r2SCAN+U run on Bi2NiO4 (space group P4/ncc, no. 130) finished: formation enthalpy = -1.3 eV atom⁻¹